First-principles data

Crystal; Space group; Case; Method; Remark; Surface energy γ [J m⁻²]
CoGaGe; P4/nmm; (001) surface, 10.9 Å film; r²SCAN; -; 1.46
Ta4Ru(110); No. 87; slab thickness = 10.2 Å; HSE; doubtful: it includes the strain energy of another functional's geometry; 3.39
SrPdSb(11-20); No. 187; slab thickness = 6.8 Å; HISS+SOC; doubtful: it includes the strain energy of another functional's geometry; 0.93
MnRu5Ga4(110); No. 123; slab thickness = 8.4 Å; r²SCAN; doubtful; 1.99
YRh4Ge2(001); No. 136; slab thickness = 5.8 Å; r²SCAN; -; 2.06
SrCuMnGe2(100); No. 119; slab thickness = 6.3 Å; HSE; doubtful: it includes the strain energy of another functional's geometry; 1.20
W5Ag3(100); No. 71; slab thickness = 8.3 Å; EAM (force field); -; 2.16
Ba5Ag(110); No. 123; slab thickness = 8.8 Å; r²SCAN; -; 0.34
Pd7AlGe2(100); No. 139; slab thickness = 4.0 Å; PET-MAD-S 1.6 (machine-learned potential); -; 1.45
In3NAsSb; Cm; (010) surface, 4.1 Å film; r²SCAN; -; 0.39
CaNbO3(11-20); No. 161; slab thickness = 5.6 Å; HSE; doubtful: it includes the strain energy of another functional's geometry; 1.11
Hf2PdGe2(100); No. 127; slab thickness = 9.8 Å; mBEEF; doubtful: it includes the strain energy of another functional's geometry; 1.86